DFT results

Within WC, CdB2ZrS3O3 [P1] is found to have a formation enthalpy of -1.74 eV/atom.
RhRuAl2 [Fm-3m] was studied in DFT-LDA, where its formation enthalpy equals -0.93 eV/atom.
Within DFT (PBEsol), Mg2Ga3AlO8 [R3m] is found to have a formation enthalpy of -2.36 eV/atom.
SrNiCu2 [R-3m] was studied in HSE06 hybrid DFT (remark: doubtful: it includes the strain energy of another functional's geometry), where its formation enthalpy equals 0.00 eV/atom.
Within AM05, La2CoNiSe6 [R-3] is found to have a formation enthalpy of -1.04 eV/atom.
Ba4BiCl5 [Immm] was studied in N12 (remark: doubtful: it includes the strain energy of another functional's geometry), where its formation enthalpy equals -2.04 eV/atom.
CdCu2GeTeSe3 [Cm] was studied in DFT-LDA (remark: doubtful: it includes the strain energy of another functional's geometry), where its formation enthalpy equals -0.24 eV/atom.
Within DFT (PBEsol), TiIrPtAu [Pmmm] is found to have a formation enthalpy of -0.57 eV/atom.
ordered AlP0.8Sb0.2 [I-4] was studied in DFT-LDA (remark: doubtful: it includes the strain energy of another functional's geometry), where its formation enthalpy equals -0.49 eV/atom.
Within DFT (PBEsol), NaLiCdTiO4 [I-4] is found to have a formation enthalpy of -2.16 eV/atom.
ZrCdGa2 [P4/mmm] was studied in SevenNet-l3i5 (machine-learned potential), where its formation enthalpy equals -0.42 eV/atom.
Ba2IrAuN [P4/mmm] was studied in HSE06 hybrid DFT, where its formation enthalpy equals -0.65 eV/atom.
Within TM, RbCsSc2Se4 [P-6m2] is found to have a formation enthalpy of -1.67 eV/atom.
HfZr4S3Se7 [P3m1] was studied in r2SCAN+D3(BJ), where its formation enthalpy equals -1.66 eV/atom.
HgZn4Se3Te2 [R3m] was studied in DFT (PBEsol), where its formation enthalpy equals -0.45 eV/atom.
BaSrLuBiO6 [F-43m] was studied in r2SCAN+D3(BJ), where its formation enthalpy equals -2.69 eV/atom.